Computed values

Within SevenNet-0 (machine-learned potential), intermetallic Ni2Al (Fd-3m, cubic) is found to have a lowest zone-center optical phonon frequency (negative if imaginary) of -82.23 cm^-1.

InGaAlAs3 (Cc) was studied in DFT-r2SCAN (remark: doubtful), where its static dielectric constant κ equals 12.9.

Within r²SCAN+rVV10, Sr2CdI6 (strontium cadmium iodide) (C2/m, monoclinic) (in the Sr2MgI6 lattice) is found to have a lowest zone-center optical phonon frequency (negative if imaginary) of 14.92 cm^-1.

ZrTiSi2 (zirconium titanium silicide) (Amm2, orthorhombic) was studied in SevenNet-l3i5 (machine-learned potential), where its modulus of rigidity (Hill average) equals 72.08 GPa, its Young's modulus (Voigt–Reuss–Hill average) equals 183.2 GPa, its E − E(Pmn21) equals 12.78 meV atom⁻¹, its ν_H equals 0.271, its polycrystalline longitudinal elastic wave velocity v_l equals 6.832 km/s and its aggregate shear-wave velocity V_S equals 3.829 km/s.

Within DFT-HSE06, BaIrRhC2 (barium iridium rhodium carbide) (I-4m2, tetragonal) is found to have a computed E_g of 0.00 eV.

intermetallic ScIrNiIn (F-43m, cubic) was studied in MACE-MPA-0 (machine-learned potential), where its lowest zone-center optical phonon frequency (negative if imaginary) equals 114.1 cm^-1.

Within optB86b-vdW, WTlOI3Br (Cm, monoclinic) (remark: doubtful: it includes the strain energy of another functional's geometry) is found to have a formation energy referenced to the C2/m phases of WTlOBr4 and WTlOI4 of 1.542 meV atom⁻¹.

intermetallic LaCaNi4In2 (P-6m2, hexagonal) was studied in DFT-HSE06, where its density of electronic states g(E) within roughly 0.2 eV on either side of the Fermi level equals 0.514 states/eV per atom.

La2Rh6BC (Fm-3m, cubic) was studied in DFT-PBEsol, where its volume per atom equals 14.9 Å³/atom.

AgZnVO4 (silver zinc vanadium oxide) (I-4, tetragonal) (under biaxial strain of +1.6% in the (100) plane) was studied in DFT (LDA), where its strain energy per atom equals 1.589 meV atom⁻¹ and its average in-plane stress (tensile positive) equals 1.110 GPa.

Ti5Te (C2/m) was studied in DFT-r2SCAN, where its formation energy from the elements equals -0.25 eV per atom.

Within DFT-r2SCAN, 1T-palladium ditelluride (-2.25% [0001] uniaxial strain) is found to have an a of 4.087 Å, a c lattice constant of 5.139 Å, a mass per unit volume of 8.076 g/cm^3, a mean nearest-neighbour (NN) spacing of 2.721 Å, a shortest Te–neighbor distance in the first coordination shell of 2.721 Å and a longest Te bond length in the first coordination shell of 2.721 Å. In experiments on unstrained PdTe2 (Cd(OH)2 (C6) type, P-3m1), the density is 8.33 g/cm³ (single crystal, pycnometry). In experiments on unstrained PdTe2 (Cd(OH)2 type, P-3m1), a = 4.037, c = 5.126 Å (293 K, X-ray powder diffraction).